formula, system, theory, remark, result
"fluorinated beta-Ga2O3(010), 11.6 F/nm²", "reaction Ga* + 3 F* + 2 CF3COOH(g) → Ga vacancy + GaF(CF3COO)2(g) + 2 HF(g) at a top Ga atom (originally bonded to 3 F and 2 O), 1.37 nm² slab cell", ωB97M-V//r2SCAN+rVV10, "r2SCAN+rVV10 missed its lab check on which materials etch; the surface is metastable, as it has a lower form", "overall reaction energy, normalised to the number of atoms removed 4.53 eV"
6-cation-layer free-standing (001) slab of C2/m θ-Al2O3, "indices based on a 11.8 × 2.9 × 5.6 Å unit cell, 2×1 supercell, coverage of 1 NH3 per 34 Å² on each side", PBEsol on r2SCAN+rVV10 geometries, not checked against measurements, reaction energy per NH3 taken up by the bare film (negative if exothermic) -1.854 eV
interstitial H in amorphous In-W-Zn oxide (In:W:Zn = 3:1:2), -, HISS, "a learned potential made the glass; the activation energy is too high, to judge by measurements on In-Ga-Zn oxides", "standard deviation across samples of the long-range diffusion barrier starting from the lowest-energy site, charge +1 0.18 eV"
"EtSH adsorbed on Si(100)-(2×1), with one Br on each dimer atom", "molecular adsorbate, areal density 0.85 nm⁻²", r2SCAN+rVV10, -, net Bader charge of the adsorbate 0.00 e; adsorbate-induced shift of the vacuum level -0.05 eV